Simulation summary

According to PBEsol, neutral Li in an interstitial position in willemite-II silicon nitride (28-atom cell) has a largest shift of a host atom of 0.304 Å.
According to PBE, P substituting for S (next to 1 Nb and 2 W) in a sheet of NbWS4 (4.17% P) has a density of states within about 0.4 eV of the Fermi level of 0.474 states/eV per atom.
At the GFN1-xTB (tight binding) level, a neutral vacant Ge site (site 6 of 6) in ordered Si₀.₅Ge₀.₅ [P1, No. 1] (36-atom cell) shows a computed gap between filled and empty levels of 0.000 eV.
At the MACE-MPA-0 (machine-learned potential) level, a neutral vacant Pd site (next to 3 Ca and 6 Pb) in CaPdPb [P6̄2m, No. 189] (27-atom cell, from the pure elements) shows a formation energy of 1.1 eV.